Within r²SCAN, chlorine trapped by the carbon vacancy in tantalum hemicarbide in P-3m1 (Cl coordinated by 6 Ta) is found to have a minimum Cl-Ta distance of 2.36 angstrom and an off-center displacement of Cl from the vacancy at the nearest ideal C site of 0.00 angstrom.